- ZnAl2SeS3 (P1): hybrid DFT (HSE06) calculated band gap 3.9 eV
- YScCTe (P-6m2, no. 187): hybrid DFT (HSE06) calculated band gap 0.0 eV
- Hf2FeAs2 (P63/mmc, no. 194): hybrid DFT (HSE06) calculated band gap 0.0 eV
- Na2MnTi2Se6 (C2/m, no. 12): hybrid DFT (HSE06) calculated band gap 0.9 eV
- CdIn2F8 (C2/m): DFT (r2SCAN) calculated band gap 4.2 eV
- SrPtSi (P213, no. 198): hybrid DFT (HSE06) calculated band gap 0.0 eV
- C15H13ClO5 (P-1, no. 2): r²SCAN+rVV10 calculated band gap 2.5 eV
- KTlZnCl4 (P21/m, no. 11): r²SCAN+rVV10 calculated band gap 4.7 eV